r2SCAN gives a (310) slab of Sr2Cu2S3 (space group C2/m, No. 12) (Cu-terminated, with Sr beneath) an outward relaxation of surface Cu atoms relative to the slab center of -2.26 Å.
r2SCAN+rVV10 gives a (10-2) slab of potassium hydrogen oxalate (KHC2O4) (space group P2_1/c, No. 14) (K-terminated, with HCO3 beneath) an outward relaxation of surface K atoms relative to the slab center of -0.37 Å.
r2SCAN gives a (101) slab of LuCo2Ge2 (space group I4/mmm, No. 139) (terminated by a half layer of Lu, with Co beneath) an outward relaxation of surface Lu atoms relative to the slab center of -0.31 Å.
r2SCAN gives the (10-10) surface of BiFeIrO6 (space group P-31c) (ending in BiO2 (out of BiIrO4) over IrO2 (out of BiIrO4) and 2 O) an outward relaxation of surface O atoms relative to the slab center of -0.27 Å and an outward relaxation of surface Bi atoms relative to the slab center of -0.01 Å.
r2SCAN predicts that a (001) slab of CuNb13O33 (space group C2/m, No. 12) (terminated by a half layer of NbO, with O beneath) has an outward relaxation of surface Nb atoms relative to the slab center of -0.18 Å and an outward relaxation of surface O atoms relative to the slab center of 0.36 Å.
r2SCAN predicts that a (101) slab of BaSr2AlO4F (space group I4/mcm, No. 140) (terminated by a half layer of O2F, with Sr, O, BaAl, O, Sr, O2F and Sr beneath) has an outward relaxation of surface O atoms relative to the slab center of -0.40 Å and an outward relaxation of surface F atoms relative to the slab center of -0.15 Å.
r2SCAN predicts that a (101) slab of Al2SeO6 (space group Pnnm, No. 58) (O-terminated, with AlO beneath) has an outward relaxation of surface O atoms relative to the slab center of -0.10 Å.
r2SCAN predicts that a (100) slab of L21 ScAg2In (terminated by a half layer of Ag, with ScIn beneath) has an outward relaxation of surface Ag atoms relative to the slab center of -0.18 Å.
r2SCAN predicts that a (100) slab of Sr6Cr2RuO12 (space group C2/m, No. 12) (terminated by a half layer of O, with SrO beneath) has an outward relaxation of surface O atoms relative to the slab center of -0.22 Å.
r2SCAN gives a (110) slab of MAB phase manganese aluminum boride (space group Cmmm, No. 65) (terminated by a half layer of Al, with B beneath) an outward relaxation of surface Al atoms relative to the slab center of -0.12 Å.
r2SCAN predicts that a (21-30) slab of octalithium silicate (Li8SiO6) (space group P6_3cm, No. 185) (terminated by LiO (out of Li2O), with LiO (out of Li2O), Li (out of Li2O), Li3O3, Li (out of Li2O) and Li beneath) has an outward relaxation of surface Li atoms relative to the slab center of -0.06 Å and an outward relaxation of surface O atoms relative to the slab center of -0.18 Å.
r2SCAN+rVV10 predicts that a (102) slab of LaAgSb2 (space group P4/nmm, No. 129) (LaAgSb-terminated, with Sb beneath) has an outward relaxation of surface La atoms relative to the slab center of -0.28 Å, an outward relaxation of surface Ag atoms relative to the slab center of -0.32 Å and an outward relaxation of surface Sb atoms relative to the slab center of -0.05 Å.
r2SCAN gives a (001) slab of orthorhombic MnFeP (space group Pnma, No. 62) (Mn-terminated, with P beneath) an outward relaxation of surface Mn atoms relative to the slab center of -0.09 Å.
r2SCAN predicts that a (110) slab of GaTi4S8 (space group F-43m, No. 216) (terminated by S (out of TiS), with a half layer of S, Ti (out of TiS), GaTi2S4, TiS, 2 S, TiS and GaTi2S4 beneath) has an outward relaxation of surface S atoms relative to the slab center of 0.02 Å.
r2SCAN gives a (112) slab of MnCu3 (space group I4/mmm, No. 139) (MnCu3-terminated, with MnCu3 beneath) an outward relaxation of surface Cu atoms relative to the slab center of -0.06 Å and an outward relaxation of surface Mn atoms relative to the slab center of 0.09 Å.
r2SCAN gives a (100) slab of GaMo4Te4Se4 (space group F-43m, No. 216) (Te2Se2-terminated, with 2 Mo beneath) an outward relaxation of surface Se atoms relative to the slab center of -0.01 Å and an outward relaxation of surface Te atoms relative to the slab center of 0.10 Å.